Simulation summary

| compound | case | method | remark | work function of the bare surface [eV] |
|---|---|---|---|---|
| pristine Cu(111) | ordered monolayer of the thiol C11H25NS (R-SH → RS* + ½ H2, R = 11-aminoundecyl), grafting density 5.21 molecules/nm², 2 per simulation cell | rev-vdW-DF2 | not checked against measurements | 5.07 |
| bare TiN(100) surface | ordered monolayer of the phosphonic acid C18H39O3P (R-PO(OH)2 → RPO3* + H2, R = octadecyl), grafting density 4.48 molecules/nm², 2 per simulation cell | r²SCAN+rVV10 on rev-vdW-DF2 geometries | not checked against measurements | 2.78 |
| pristine Ta(110) | ordered monolayer of the carboxylic acid C13H26O2 (R-COOH → RCOO* + ½ H2, R = dodecyl), grafting density 5.21 molecules/nm², 2 per simulation cell | optB88-vdW on rev-vdW-DF2 geometries | not checked against measurements; noisy by about 0.05 eV | 4.99 |
| pristine Mo(110) | ordered monolayer of the sulfonic acid C8H18O3S (R-SO3H → RSO3* + ½ H2, R = octyl), grafting density 3.58 molecules/nm², 1 per simulation cell | optB88-vdW on rev-vdW-DF2 geometries | not checked against measurements; noisy by about 0.05 eV | 4.85 |
| bare Rh(111) | ordered monolayer of the thiol C12H26S (R-SH → RS* + ½ H2, R = dodecyl), 4.6 molecules per nm², 2 per cell | optB88-vdW on rev-vdW-DF2 geometries | not checked against measurements; noisy by about 0.05 eV | 5.47 |
| pristine Ru(0001) | ordered monolayer of the alkyne C8H6 (R-C≡CH → RCC* + ½ H2, R = phenyl), grafting density 4.54 molecules/nm², 2 per simulation cell | optB88-vdW on rev-vdW-DF2 geometries | not checked against measurements; noisy by about 0.05 eV | 5.32 |
| bare W(110) | ordered monolayer of the phosphonic acid C4H11O3P (R-PO(OH)2 → RPO3H* + ½ H2, R = butyl), 4.04 molecules per nm², 2 per cell | optB88-vdW on rev-vdW-DF2 geometries | not checked against measurements; noisy by about 0.05 eV | 5.07 |
| pristine Ir(111) | ordered monolayer of the carboxylic acid C19H38O2 (R-COOH → RCOO* + ½ H2, R = octadecyl), grafting density 5.24 molecules/nm², 1 per simulation cell | rev-vdW-DF2 | not checked against measurements | 5.79 |
| pristine Ag(111) | ordered monolayer of the carboxylic acid C13H26O2 (R-COOH → RCOO* + ½ H2, R = dodecyl), grafting density 4.63 molecules/nm², 1 per simulation cell | optB88-vdW on rev-vdW-DF2 geometries | not checked against measurements; noisy by about 0.05 eV | 4.80 |
| pristine Co(0001) | ordered monolayer of the carboxylic acid C12H24O2 (R-COOH → RCOO* + ½ H2, R = undecyl), grafting density 5.44 molecules/nm², 2 per simulation cell | optB88-vdW on rev-vdW-DF2 geometries | not checked against measurements; noisy by about 0.05 eV | 5.24 |
| pristine Au(111) | ordered monolayer of the thiol C11H24S (R-SH → RS* + ½ H2, R = undecyl), grafting density 3.92 molecules/nm², 2 per simulation cell | optB88-vdW on rev-vdW-DF2 geometries | not checked against measurements; noisy by about 0.05 eV; without the herringbone reconstruction | 5.51 |